{"compound": "amorphous SiO2 with 4.1×10¹⁴ OH/cm²", "system": "reaction Mo(CO)6 → Mo(CO)5* + CO at a full inhibitor layer of 2,2,6,6-tetramethyl-3,5-heptanedione (enol) (bound by Hthd + OH* → C11H19O2* + H2O; 1.4 per nm²), 1.45 nm² cell", "method": "rev-vdW-DF2//r²SCAN+rVV10", "remark": "not checked against measurements; an unconfirmed saddle; one patch of a glass that a learned potential made; the reference layer relaxed to a lower form; the slab has a lower form", "apparent barrier (transition state vs. separated reactants) [eV]": 1.48, "activation barrier from the adsorbed state [eV]": 1.92, "shift of the transition-state energy by the inhibitor, inhibited less uninhibited surface, each at its best site [eV]": 0.96}
{"compound": "Ru(0001), with a quarter layer of O in hcp hollows (2×2)", "system": "C atom (bonded to 3 H and Si; one of 3 alike) of intact adsorbed SiMe3F, coverage 0.99 per nm²", "method": "PBEsol ΔSCF on r²SCAN+rVV10 geometries", "remark": "its lab check passed, but had no case like this; the hole is probably overscreened in this small cell", "C 1s XPS peak position on a Fermi-referenced binding-energy scale calibrated with one measured line [eV]": 284.30}